Computed values

ordered Mg0.8Zn0.2O (C2/m, monoclinic), interstitial Mg / r²SCAN with HSE06 band edges (remark: further charges may be stable) / zero-phonon energy for hole capture at a centre of charge +1: 3.81 eV
C-type Y2O3, O vacancy / r²SCAN with HSE06 band edges (remark: further charges may be stable) / zero-phonon energy for hole capture at a centre of charge +1: 2.97 eV
zinc-blende GaAs (F-43m, cubic), Zn in an interstitial position / HSE06 hybrid DFT / zero-phonon energy for hole capture at a centre of charge +1: 0.96 eV / reorganization energy for hole capture by the q = +1 defect: 0.12 eV / free-to-bound emission peak (radiative hole capture, initial q = +1): 0.83 eV / spectral width of the emission at T = 300 K (h⁺ capture, initial q = +1): 0.19 eV
La2W2O9 (P-1, triclinic), interstitial W / r²SCAN with HSE06 band edges / zero-phonon energy for electron capture at a centre of charge +6: 2.33 eV
TeO2 (C2/c), Nb on Te's site / r²SCAN+rVV10 with HSE06 band edges (remark: further charges may be stable) / zero-phonon energy for hole capture at a centre of charge 0: 1.94 eV / reorganization energy for hole capture by the q = 0 defect: 1.60 eV
diamond-cubic Ge, W in an interstitial position / HSE06 hybrid DFT / zero-phonon energy for hole capture at a centre of charge 0: 0.41 eV / reorganization energy for hole capture by the q = 0 defect: 0.47 eV
BaHf(PO4)2 (C2/m, monoclinic), interstitial O / r²SCAN with HSE06 band edges (remark: further charges may be stable) / zero-phonon energy for electron capture at a centre of charge -1: 3.47 eV
monoclinic LaTaO4, interstitial O / r²SCAN with HSE06 band edges (remark: further charges may be stable) / zero-phonon energy for electron capture at a centre of charge -1: 2.52 eV / E_rel (e⁻ capture at q = -1): 1.10 eV / free-to-bound emission peak (radiative electron capture, initial q = -1): 1.42 eV / PL FWHM (300 K, electron capture, initial charge -1): 0.70 eV
Sr4Ta2O9 (P63/m, hexagonal), W substitutional on Ta / r²SCAN with HSE06 band edges / zero-phonon energy for hole capture at a centre of charge 0: 4.25 eV / reorganization energy for hole capture by the q = 0 defect: 1.16 eV / mean phonon energy E_ph for capture of a hole by the 0 charge state: 68 meV / lower bound to the Huang-Rhys S factor for hole capture at a centre in charge state 0: 17.0 / ΔE_b (classical, nonradiative hole capture, q = 0): 2.07 eV / free-to-bound emission peak (radiative hole capture, initial q = 0): 3.09 eV
Hg2P2O7·2H2O (P-1, triclinic), interstitial H / r²SCAN with HSE06 band edges / zero-phonon energy for hole capture at a centre of charge 0: 2.93 eV / reorganization energy for hole capture by the q = 0 defect: 1.26 eV / mean phonon energy E_ph for capture of a hole by the 0 charge state: 63 meV / ΔE_b (classical, nonradiative hole capture, q = 0): 0.56 eV / free-to-bound emission peak (radiative hole capture, initial q = 0): 1.68 eV / spectral width of the emission at T = 300 K (h⁺ capture, initial q = 0): 0.72 eV
CuAu-I Ga0.5Al0.5As, interstitial Al / r²SCAN with HSE06 band edges (remark: further charges may be stable) / zero-phonon energy for electron capture at a centre of charge +3: 1.29 eV / E_rel (e⁻ capture at q = +3): 0.08 eV / free-to-bound emission peak (radiative electron capture, initial q = +3): 1.21 eV / PL FWHM (300 K, electron capture, initial charge +3): 0.15 eV
BaV2TeO8 (P21/c), V on Te's site / r²SCAN with HSE06 band edges / zero-phonon energy for electron capture at a centre of charge +1: 2.13 eV / E_rel (e⁻ capture at q = +1): 0.78 eV / average phonon energy for electron capture in charge state +1: 77 meV / lower bound on the Huang–Rhys factor S for electron capture in charge state +1: 10.0 / classical NMP barrier (e⁻ capture, initial charge state +1): 0.59 eV / free-to-bound emission peak (radiative electron capture, initial q = +1): 1.36 eV
monoclinic WO3 (P21/c, monoclinic), Sb substitutional on W, 4e (0.03, 0.03, 0.28) / r²SCAN with HSE06 band edges / zero-phonon energy for electron capture at a centre of charge 0: 1.99 eV / E_rel (e⁻ capture at q = 0): 1.11 eV / average phonon energy for electron capture in charge state 0: 56 meV / lower bound on the Huang–Rhys factor S for electron capture in charge state 0: 20.0 / classical NMP barrier (e⁻ capture, initial charge state 0): 0.17 eV / free-to-bound emission peak (radiative electron capture, initial q = 0): 0.88 eV
YAlF6 (Fm-3m, cubic), Ti substitutional on Al / r²SCAN with HSE06 band edges / zero-phonon energy for hole capture at a centre of charge 0: 5.68 eV / free-to-bound emission peak (radiative hole capture, initial q = 0): 3.98 eV
R-Nb2O5 (C2/m, monoclinic), Ti substitutional on Nb / r²SCAN with HSE06 band edges (remark: further charges may be stable) / zero-phonon energy for electron capture at a centre of charge 0: 2.75 eV / E_rel (e⁻ capture at q = 0): 1.36 eV / average phonon energy for electron capture in charge state 0: 62 meV / lower bound on the Huang–Rhys factor S for electron capture in charge state 0: 22.0 / classical NMP barrier (e⁻ capture, initial charge state 0): 0.35 eV / free-to-bound emission peak (radiative electron capture, initial q = 0): 1.39 eV
4H-AlN (P63mc), Co on Al's site, site 2b at 1/3 2/3 0.25 / r²SCAN with HSE06 band edges / zero-phonon energy for hole capture at a centre of charge -1: 2.67 eV / reorganization energy for hole capture by the q = -1 defect: 0.54 eV / mean phonon energy E_ph for capture of a hole by the -1 charge state: 86 meV / free-to-bound emission peak (radiative hole capture, initial q = -1): 2.13 eV / spectral width of the emission at T = 300 K (h⁺ capture, initial q = -1): 0.53 eV
chalcopyrite AgGaS2, interstitial Ga / r²SCAN with HSE06 band edges (remark: further charges may be stable) / zero-phonon energy for electron capture at a centre of charge +3: 1.15 eV / E_rel (e⁻ capture at q = +3): 0.48 eV / average phonon energy for electron capture in charge state +3: 21 meV / free-to-bound emission peak (radiative electron capture, initial q = +3): 0.67 eV / PL FWHM (300 K, electron capture, initial charge +3): 0.38 eV
Ba2MgC6O6N6 (R-3, rhombohedral), O on the N site / r²SCAN with HSE06 band edges (remark: further charges may be stable) / zero-phonon energy for hole capture at a centre of charge -1: 4.15 eV / reorganization energy for hole capture by the q = -1 defect: 1.62 eV / mean phonon energy E_ph for capture of a hole by the -1 charge state: 98 meV / ΔE_b (classical, nonradiative hole capture, q = -1): 0.98 eV / free-to-bound emission peak (radiative hole capture, initial q = -1): 2.53 eV / spectral width of the emission at T = 300 K (h⁺ capture, initial q = -1): 0.96 eV
β-AgVO3 (Cm, monoclinic), Fe substitutional on vanadium, Wyck. 2a, frac. coords. 0.42 0 0.64 / r²SCAN with HSE06 band edges (remark: further charges may be stable) / zero-phonon energy for hole capture at a centre of charge -1: 1.49 eV
B1 MgO, Hf substitutional on Mg / r²SCAN with HSE06 band edges / zero-phonon energy for hole capture at a centre of charge +1: 5.59 eV / reorganization energy for hole capture by the q = +1 defect: 1.28 eV / mean phonon energy E_ph for capture of a hole by the +1 charge state: 80 meV / lower bound to the Huang-Rhys S factor for hole capture at a centre in charge state +1: 16.0 / ΔE_b (classical, nonradiative hole capture, q = +1): 3.62 eV / free-to-bound emission peak (radiative hole capture, initial q = +1): 4.31 eV
LaMg2NbN4 (Pmn21, orthorhombic), Nb on the Mg site / r²SCAN with HSE06 band edges / zero-phonon energy for hole capture at a centre of charge +2: 2.36 eV / reorganization energy for hole capture by the q = +2 defect: 0.50 eV / mean phonon energy E_ph for capture of a hole by the +2 charge state: 73 meV / free-to-bound emission peak (radiative hole capture, initial q = +2): 1.87 eV / spectral width of the emission at T = 300 K (h⁺ capture, initial q = +2): 0.48 eV
orthorhombic BiVO4, vanadium on the Bi site / r²SCAN with HSE06 band edges (remark: further charges may be stable) / zero-phonon energy for electron capture at a centre of charge +2: 2.05 eV / E_rel (e⁻ capture at q = +2): 1.01 eV / average phonon energy for electron capture in charge state +2: 72 meV / classical NMP barrier (e⁻ capture, initial charge state +2): 0.27 eV / free-to-bound emission peak (radiative electron capture, initial q = +2): 1.04 eV / PL FWHM (300 K, electron capture, initial charge +2): 0.68 eV
rock-salt PbTe, Te on the Pb site / DD-RSH-CAM (remark: further charges may be stable) / zero-phonon energy for electron capture at a centre of charge +2: 0.51 eV
Hg(NO3)(OH) (P21/c, monoclinic), H vacancy / r²SCAN+rVV10 with HSE06 band edges / zero-phonon energy for electron capture at a centre of charge 0: 2.30 eV / E_rel (e⁻ capture at q = 0): 1.12 eV / average phonon energy for electron capture in charge state 0: 52 meV / classical NMP barrier (e⁻ capture, initial charge state 0): 0.31 eV / free-to-bound emission peak (radiative electron capture, initial q = 0): 1.18 eV / PL FWHM (300 K, electron capture, initial charge 0): 0.65 eV
CaY2ZrO6 (R3, rhombohedral), Nb substitutional on Zr / r²SCAN with HSE06 band edges / zero-phonon energy for hole capture at a centre of charge 0: 4.63 eV / reorganization energy for hole capture by the q = 0 defect: 1.12 eV / mean phonon energy E_ph for capture of a hole by the 0 charge state: 71 meV / lower bound to the Huang-Rhys S factor for hole capture at a centre in charge state 0: 15.9 / ΔE_b (classical, nonradiative hole capture, q = 0): 2.74 eV / free-to-bound emission peak (radiative hole capture, initial q = 0): 3.51 eV
Ca2Zr3O8 (C2/m, monoclinic), Nb substitutional on Zr, 4h position, fractional coordinates 0, 0.26, 0.5 / r²SCAN with HSE06 band edges / zero-phonon energy for hole capture at a centre of charge 0: 4.39 eV / reorganization energy for hole capture by the q = 0 defect: 1.18 eV / mean phonon energy E_ph for capture of a hole by the 0 charge state: 71 meV / lower bound to the Huang-Rhys S factor for hole capture at a centre in charge state 0: 16.7 / ΔE_b (classical, nonradiative hole capture, q = 0): 2.17 eV / free-to-bound emission peak (radiative hole capture, initial q = 0): 3.21 eV
Ba2LaNbO6 (C2/m, monoclinic), W substitutional on Nb / r²SCAN with HSE06 band edges (remark: further charges may be stable) / zero-phonon energy for hole capture at a centre of charge 0: 3.73 eV / reorganization energy for hole capture by the q = 0 defect: 0.90 eV / mean phonon energy E_ph for capture of a hole by the 0 charge state: 82 meV / lower bound to the Huang-Rhys S factor for hole capture at a centre in charge state 0: 11.1 / ΔE_b (classical, nonradiative hole capture, q = 0): 2.20 eV / free-to-bound emission peak (radiative hole capture, initial q = 0): 2.82 eV
alpha-V2O5 (Pmmn, orthorhombic), F substitutional on O, 4e (0.25, 0.1, 0.49) / DD-RSH-CAM (remark: further charges may be stable) / zero-phonon energy for electron capture at a centre of charge +1: 2.67 eV / lower bound on the Huang–Rhys factor S for electron capture in charge state +1: 11.6 / classical NMP barrier (e⁻ capture, initial charge state +1): 0.47 eV / free-to-bound emission peak (radiative electron capture, initial q = +1): 1.49 eV
rutile TiO2 (P42/mnm), interstitial B / HSE06 hybrid DFT / zero-phonon energy for hole capture at a centre of charge +2: 3.24 eV / reorganization energy for hole capture by the q = +2 defect: 0.98 eV / mean phonon energy E_ph for capture of a hole by the +2 charge state: 83 meV / lower bound to the Huang-Rhys S factor for hole capture at a centre in charge state +2: 11.8 / ΔE_b (classical, nonradiative hole capture, q = +2): 1.31 eV / free-to-bound emission peak (radiative hole capture, initial q = +2): 2.26 eV
Aurivillius-phase SrBi2Ta2O9 (Cmc21, orthorhombic), W substitutional on Ta / r²SCAN with HSE06 band edges (remark: further charges may be stable) / zero-phonon energy for hole capture at a centre of charge 0: 3.06 eV / reorganization energy for hole capture by the q = 0 defect: 0.74 eV / mean phonon energy E_ph for capture of a hole by the 0 charge state: 87 meV / lower bound to the Huang-Rhys S factor for hole capture at a centre in charge state 0: 8.6 / ΔE_b (classical, nonradiative hole capture, q = 0): 1.81 eV / free-to-bound emission peak (radiative hole capture, initial q = 0): 2.32 eV
Y(SeO3)F (P21/m, monoclinic), O on the F site / r²SCAN with HSE06 band edges / zero-phonon energy for electron capture at a centre of charge 0: 3.95 eV
CdSO4·H2O (P21/c, monoclinic), H vacancy, 4e (0.43, 0.07, 0.3) / r²SCAN with HSE06 band edges / zero-phonon energy for electron capture at a centre of charge 0: 3.94 eV / E_rel (e⁻ capture at q = 0): 1.38 eV / average phonon energy for electron capture in charge state 0: 98 meV / classical NMP barrier (e⁻ capture, initial charge state 0): 1.19 eV / free-to-bound emission peak (radiative electron capture, initial q = 0): 2.56 eV / PL FWHM (300 K, electron capture, initial charge 0): 0.88 eV